## bixbyite In2O3 (Ia-3), tungsten–oxygen complex (W_{In}–O_{i}), lowest-energy configuration for each charge state
HSE06 results
remark: not checked against measurements
ΔE^f (q = +1, E_F = E_v, hydrostatic, ΔV/V_0 = -1.5%): 24 meV
ΔE^f (q = +1, E_F = E_v, hydrostatic, ΔV/V_0 = +1.5%): -25 meV
ΔE_f at -2% biaxial strain in the (001) plane, lowest-energy defect orientation, q = +1, E_F = E_VBM: 58 meV
ΔE_f at +2% biaxial strain in the (001) plane, lowest-energy defect orientation, q = +1, E_F = E_VBM: -45 meV
change in defect formation energy at -1% strain under uniaxial stress along [110] for charge state +1, most favorable orientation, Fermi level at the VBM: -37 meV
change in defect formation energy at +1% strain under uniaxial stress along [110] for charge state +1, most favorable orientation, Fermi level at the VBM: -41 meV

## diamond (C), germanium–carbon complex (Ge_{C}–C_{i}), lowest-energy configuration for each charge state
HSE06 results
remark: the spin is unsure
formation energy change ΔE_form of the defect in charge state 0 for a -1.5% hydrostatic change in cell volume: 941 meV
formation energy change ΔE_form of the defect in charge state 0 for a +1.5% hydrostatic change in cell volume: -918 meV
ΔE_f at -2% biaxial strain in the (001) plane, lowest-energy defect orientation, q = 0: 1449 meV
ΔE_f at +2% biaxial strain in the (001) plane, lowest-energy defect orientation, q = 0: -2548 meV
ΔE_form (-1% strain, uniaxial stress ∥ [110], q = 0, most stable orientation): 331 meV
ΔE_form (+1% strain, uniaxial stress ∥ [110], q = 0, most stable orientation): -680 meV

## monoclinic ZrO2 (P21/c), Ge on Zr's site next to N on O's site, in its lowest form at each charge
HSE06 results
remark: not checked against measurements
ΔE^f (q = -1, E_F = E_v, hydrostatic, ΔV/V_0 = -1.5%): 19 meV
ΔE^f (q = -1, E_F = E_v, hydrostatic, ΔV/V_0 = +1.5%): -5 meV
formation energy at +2% (001) biaxial strain relative to the unstrained crystal, charge state -1, Fermi level at the valence band maximum: -13 meV
change in defect formation energy at -1% strain under uniaxial stress along [100], charge state -1, Fermi level at the VBM: 72 meV
change in defect formation energy at +1% strain under uniaxial stress along [100], charge state -1, Fermi level at the VBM: -74 meV

## HfO2 (Pca21), lanthanum–yttrium complex (La_{Hf}–Y_{Hf}), lowest-energy configuration for each charge state
HSE06 results
remark: not checked against measurements
formation energy change ΔE_form of the defect in charge state 0 for a -1.5% hydrostatic change in cell volume: 425 meV
formation energy change ΔE_form of the defect in charge state 0 for a +1.5% hydrostatic change in cell volume: -417 meV
formation enthalpy change of the defect in charge state 0 with -2% equibiaxial strain in the (001) plane: 684 meV
formation enthalpy change of the defect in charge state 0 with +2% equibiaxial strain in the (001) plane: -649 meV
change in defect formation energy at -1% strain under uniaxial stress along [100], charge state 0: 108 meV
change in defect formation energy at +1% strain under uniaxial stress along [100], charge state 0: -108 meV

## fcc Co, substitutional rhenium dopant (Re_{Co})
RPBE results
remark: this method missed its lab check
formation energy relative to the unstrained crystal at -1.5% hydrostatic volume strain: 75 meV
formation energy relative to the unstrained crystal at +1.5% hydrostatic volume strain: -67 meV
ΔE_f at -2% biaxial strain in the (111) plane: 165 meV
ΔE_f at +2% biaxial strain in the (111) plane: -107 meV
ΔE_f at -1% strain under uniaxial stress along [100]: 14 meV
ΔE_f at +1% strain under uniaxial stress along [100]: -12 meV

## alpha-quartz SiO2, carbon–lithium complex (C_{O}–Li_{i}), lowest-energy configuration for each charge state
HSE06 results
remark: the supercell may bias an open shell's anisotropy; not checked against measurements
formation energy change ΔE_form of the defect in charge state 0 for a -1.5% hydrostatic change in cell volume: 33 meV
formation energy change ΔE_form of the defect in charge state 0 for a +1.5% hydrostatic change in cell volume: -27 meV
formation enthalpy change of the defect in charge state 0 with -2% equibiaxial strain in the (001) plane: 91 meV
formation enthalpy change of the defect in charge state 0 with +2% equibiaxial strain in the (001) plane: -76 meV
ΔE_form (-1% strain, uniaxial stress ∥ [100], q = 0, most stable orientation): -1 meV
ΔE_form (+1% strain, uniaxial stress ∥ [100], q = 0, most stable orientation): -44 meV

## α-GaN, arsenic–beryllium complex (As_{N}–Be_{Ga}), lowest-energy configuration for each charge state
HSE06 results
remark: not checked against measurements
formation energy change ΔE_form of the defect in charge state 0 for a -1.5% hydrostatic change in cell volume: 160 meV
formation energy change ΔE_form of the defect in charge state 0 for a +1.5% hydrostatic change in cell volume: -159 meV
formation enthalpy change of the defect in charge state 0 with -2% equibiaxial strain in the (001) plane: 258 meV
formation enthalpy change of the defect in charge state 0 with +2% equibiaxial strain in the (001) plane: -301 meV
ΔE_form (-1% strain, uniaxial stress ∥ [100], q = 0, most stable orientation): 35 meV
ΔE_form (+1% strain, uniaxial stress ∥ [100], q = 0, most stable orientation): -58 meV

## 4H-SiC, carbon–silicon divacancy (v_{C}–v_{Si}), lowest-energy configuration for each charge state
HSE06 results
remark: the spin is unsure; not checked against measurements
ΔE^f (q = +1, E_F = E_v, hydrostatic, ΔV/V_0 = -1.5%): 0 meV
ΔE^f (q = +1, E_F = E_v, hydrostatic, ΔV/V_0 = +1.5%): -21 meV
formation energy at -2% (001) biaxial strain relative to the unstrained crystal, charge state +1, Fermi level at the valence band maximum: -245 meV
formation energy at +2% (001) biaxial strain relative to the unstrained crystal, charge state +1, Fermi level at the valence band maximum: 78 meV
change in defect formation energy at -1% strain under uniaxial stress along [100] for charge state +1, most favorable orientation, Fermi level at the VBM: 7 meV
change in defect formation energy at +1% strain under uniaxial stress along [100] for charge state +1, most favorable orientation, Fermi level at the VBM: 29 meV

## α-Al2O3 (R-3c), carbon–zinc complex (C_{Al}–Zn_{Al}), lowest-energy configuration for each charge state
HSE06 results
remark: not checked against measurements
formation energy change ΔE_form of the defect in charge state 0 for a -1.5% hydrostatic change in cell volume: 152 meV
formation energy change ΔE_form of the defect in charge state 0 for a +1.5% hydrostatic change in cell volume: -161 meV
formation enthalpy change of the defect in charge state 0 with -2% equibiaxial strain in the (001) plane: 103 meV
formation enthalpy change of the defect in charge state 0 with +2% equibiaxial strain in the (001) plane: -187 meV
ΔE_form (-1% strain, uniaxial stress ∥ [100], q = 0, most stable orientation): 8 meV
ΔE_form (+1% strain, uniaxial stress ∥ [100], q = 0, most stable orientation): -46 meV

## wurtzite AlN (P63mc), O on N's site next to Sc on Al's site, in its lowest form at each charge
HSE06 results
remark: not checked against measurements
ΔE^f (q = +1, E_F = E_v, hydrostatic, ΔV/V_0 = -1.5%): 111 meV
ΔE^f (q = +1, E_F = E_v, hydrostatic, ΔV/V_0 = +1.5%): -108 meV
formation energy at -2% (001) biaxial strain relative to the unstrained crystal, charge state +1, Fermi level at the valence band maximum: 149 meV
formation energy at +2% (001) biaxial strain relative to the unstrained crystal, charge state +1, Fermi level at the valence band maximum: -166 meV
change in defect formation energy at -1% strain under uniaxial stress along [100] for charge state +1, most favorable orientation, Fermi level at the VBM: 2 meV
change in defect formation energy at +1% strain under uniaxial stress along [100] for charge state +1, most favorable orientation, Fermi level at the VBM: -37 meV

## zinc-blende GaAs (F-43m), Mg on Ga's site next to Se on As's site, in its lowest form at each charge
HSE06 results
formation energy change ΔE_form of the defect in charge state 0 for a -1.5% hydrostatic change in cell volume: 58 meV
formation energy change ΔE_form of the defect in charge state 0 for a +1.5% hydrostatic change in cell volume: -58 meV
ΔE_f at -2% biaxial strain in the (001) plane, lowest-energy defect orientation, q = 0: 78 meV
ΔE_f at +2% biaxial strain in the (001) plane, lowest-energy defect orientation, q = 0: -99 meV
ΔE_form (-1% strain, uniaxial stress ∥ [110], q = 0, most stable orientation): 17 meV
ΔE_form (+1% strain, uniaxial stress ∥ [110], q = 0, most stable orientation): -27 meV

## HfSiO4 (I41/amd), F on O's site next to Ti on Hf's site, in its lowest form at each charge
HSE06 results
remark: the supercell may bias an open shell's anisotropy; not checked against measurements
formation energy change ΔE_form of the defect in charge state 0 for a -1.5% hydrostatic change in cell volume: -21 meV
formation energy change ΔE_form of the defect in charge state 0 for a +1.5% hydrostatic change in cell volume: 9 meV
formation enthalpy change of the defect in charge state 0 with -2% equibiaxial strain in the (001) plane: -94 meV
formation enthalpy change of the defect in charge state 0 with +2% equibiaxial strain in the (001) plane: 8 meV
ΔE_form (-1% strain, uniaxial stress ∥ [100], q = 0, most stable orientation): -56 meV
ΔE_form (+1% strain, uniaxial stress ∥ [100], q = 0, most stable orientation): -32 meV

## ZnTe (F-43m), tin substituting for zinc (Sn_{Zn}), lowest-energy configuration for each charge state
HSE06 results
remark: not checked against measurements
ΔE^f (q = +1, E_F = E_v, hydrostatic, ΔV/V_0 = -1.5%): 116 meV
ΔE^f (q = +1, E_F = E_v, hydrostatic, ΔV/V_0 = +1.5%): -111 meV
formation energy at -2% (001) biaxial strain relative to the unstrained crystal, charge state +1, Fermi level at the valence band maximum: 196 meV
formation energy at +2% (001) biaxial strain relative to the unstrained crystal, charge state +1, Fermi level at the valence band maximum: -46 meV
change in defect formation energy at -1% strain under uniaxial stress along [110], charge state +1, Fermi level at the VBM: 81 meV
change in defect formation energy at +1% strain under uniaxial stress along [110], charge state +1, Fermi level at the VBM: -12 meV

## diamond cubic Si (Fd-3m), Zn on Si's site next to interstitial F, in its lowest form at each charge
HSE06 results
ΔE^f (q = -1, E_F = E_v, hydrostatic, ΔV/V_0 = -1.5%): 144 meV
ΔE^f (q = -1, E_F = E_v, hydrostatic, ΔV/V_0 = +1.5%): -145 meV
ΔE_f at +2% biaxial strain in the (001) plane, lowest-energy defect orientation, q = -1, E_F = E_VBM: -441 meV
change in defect formation energy at -1% strain under uniaxial stress along [110] for charge state -1, most favorable orientation, Fermi level at the VBM: -52 meV
change in defect formation energy at +1% strain under uniaxial stress along [110] for charge state -1, most favorable orientation, Fermi level at the VBM: -139 meV

## hexagonal La2O3, hafnium–silicon complex (Hf_{La}–Si_{La}), lowest-energy configuration for each charge state
HSE06 results
remark: not checked against measurements
ΔE^f (q = +2, E_F = E_v, hydrostatic, ΔV/V_0 = -1.5%): -74 meV
ΔE^f (q = +2, E_F = E_v, hydrostatic, ΔV/V_0 = +1.5%): 42 meV
formation energy at -2% (001) biaxial strain relative to the unstrained crystal, charge state +2, Fermi level at the valence band maximum: -804 meV
formation energy at +2% (001) biaxial strain relative to the unstrained crystal, charge state +2, Fermi level at the valence band maximum: 711 meV
change in defect formation energy at -1% strain under uniaxial stress along [100] for charge state +2, most favorable orientation, Fermi level at the VBM: -12 meV
change in defect formation energy at +1% strain under uniaxial stress along [100] for charge state +2, most favorable orientation, Fermi level at the VBM: 69 meV

## rutile SnO2, tantalum–zinc complex (Ta_{Sn}–Zn_{Sn}), lowest-energy configuration for each charge state
HSE06 results
remark: the supercell may bias an open shell's anisotropy; not checked against measurements
formation energy change ΔE_form of the defect in charge state 0 for a -1.5% hydrostatic change in cell volume: 3 meV
formation energy change ΔE_form of the defect in charge state 0 for a +1.5% hydrostatic change in cell volume: -10 meV
formation enthalpy change of the defect in charge state 0 with -2% equibiaxial strain in the (001) plane: 56 meV
formation enthalpy change of the defect in charge state 0 with +2% equibiaxial strain in the (001) plane: -82 meV
ΔE_form (-1% strain, uniaxial stress ∥ [100], q = 0, most stable orientation): 6 meV
ΔE_form (+1% strain, uniaxial stress ∥ [100], q = 0, most stable orientation): -8 meV

## BN (F-43m), magnesium–hydrogen complex (Mg_{B}–H_{i}), lowest-energy configuration for each charge state
HSE06 results
remark: not checked against measurements
ΔE^f (q = -2, E_F = E_v, hydrostatic, ΔV/V_0 = -1.5%): 569 meV
ΔE^f (q = -2, E_F = E_v, hydrostatic, ΔV/V_0 = +1.5%): -561 meV
ΔE_f at -2% biaxial strain in the (001) plane, lowest-energy defect orientation, q = -2, E_F = E_VBM: 915 meV
ΔE_f at +2% biaxial strain in the (001) plane, lowest-energy defect orientation, q = -2, E_F = E_VBM: -1565 meV
change in defect formation energy at -1% strain under uniaxial stress along [110] for charge state -2, most favorable orientation, Fermi level at the VBM: 168 meV
change in defect formation energy at +1% strain under uniaxial stress along [110] for charge state -2, most favorable orientation, Fermi level at the VBM: -420 meV

## CuAu-I ordered InGaAs2, tellurium–vacancy complex (Te_{As}–v_{In}), ordered alloy, lowest-energy configuration for each charge state
HSE06 results
remark: not checked against measurements
ΔE^f (q = -1, E_F = E_v, hydrostatic, ΔV/V_0 = -1.5%): -106 meV
ΔE^f (q = -1, E_F = E_v, hydrostatic, ΔV/V_0 = +1.5%): 87 meV
formation energy at -2% (001) biaxial strain relative to the unstrained crystal, charge state -1, Fermi level at the valence band maximum: -380 meV
change in defect formation energy at -1% strain under uniaxial stress along [100] of the tetragonal cell for charge state -1, most favorable orientation, Fermi level at the VBM: -162 meV
change in defect formation energy at +1% strain under uniaxial stress along [100] of the tetragonal cell for charge state -1, most favorable orientation, Fermi level at the VBM: 8 meV